First-principles data

DFT (PBEsol) run on ZrIrSi in #62 finished: volume = 15.8 Å³ per atom
DFT (PBEsol) run on ordered Rb2Zr0.5Ti0.5Sb2 in #23 finished: G_H = 6.09 GPa, Hill Young's modulus E_H = 16.35 GPa, maximum phonon frequency at Γ (simulation cell) = 283.8 cm-1, mixing enthalpy with respect to Ibam Rb2TiSb2 and Ibam Rb2ZrSb2 = 2.644 meV per atom, ν_H = 0.342, polycrystalline P-wave velocity = 2.537 km/s
PET-MAD-S 1.6 (machine-learned potential) run on MgSn4Te5 in R-3m, (11-20) surface, 6.6 Å film finished: γ_surf = 0.43 J/m²
r2SCAN meta-GGA run on YRh2Zn2(100) surface in #127, thickness t = 14.4 Å finished: DOS near E_F (about ±0.2 eV) = 0.386 states/eV per atom
rVV10 run on ordered HfS0.5Se1.5 in #11, sheet, 2 layers thick finished: hole conductivity effective mass (directional harmonic mean) = 0.196 m0
DFT-LDA run on ScPtAg(100) surface in #129, thickness t = 8.7 Å finished: WF = 4.09 eV
r2SCAN+SOC run on TiNb2Sb in P42/mmc, neutral Nb vacancy, 32-atom cell, from the pure elements (remark: doubtful: it includes the strain energy of another functional's geometry) finished: formation energy E_f = 1.74 eV
LAK run on ScAlCl6 in #146 finished: average electron effective mass = 2.35 m0